r2SCAN+rVV10 run on Cs2NaScSb2 (Ibam) finished: second-order elastic constant C11 = 38.5 GPa, second-order elastic constant C12 = 14.0 GPa, second-order elastic constant C13 = 5.8 GPa, second-order elastic constant C22 = 31.7 GPa, second-order elastic constant C23 = 13.8 GPa, second-order elastic constant C33 = 45.7 GPa
r2SCAN run on YTaIr (Imma) finished: minimum Ta–Ir interatomic distance = 2.72 Å, minimum Y–Ir interatomic distance = 3.07 Å
r2SCAN run on MgAu6Ge (I4/mmm) finished: reflectivity at 450 nm = 60 %, reflectivity at 550 nm = 60 %, reflectivity at 633 nm = 68 %, reflectivity at 650 nm = 69 %
r2SCAN run on Ba6PtAgAu (P-31c) finished: Au 5d electron count per atom (filled states) = 9.8, normalized first moment of the occupied Au 5d projected density of states about E_F = -4.89 eV